First-principles data

1. ZnSnO3 in C2/m, (0 0 1) surface plane, film thickness 5.9 Å: PBE+D3(BJ) electron affinity (EA) 5.34 eV